DFT results

At the DFT-LDA level, vanadium ruthenium silicide (VRuSi) (F-43m) shows a volume of 14.8 Å³/atom.
At the DFT (PBEsol) level, F3Mg3N (Pm-3m) ((111) plane strained biaxially by +1.2%) shows a lowest optical phonon at the zone centre (negative if imaginary) of 187.0 cm⁻¹, a mean lattice thermal conductivity at 300 K of 15.44 W/(m K), a lattice thermal conductivity across the c axis at 300 K of 15.24 W/(m K), a lattice thermal conductivity along the c axis at 300 K of 15.83 W/(m K) and a mean lattice thermal conductivity at 300 K with a single isotope of each element of 15.78 W/(m K).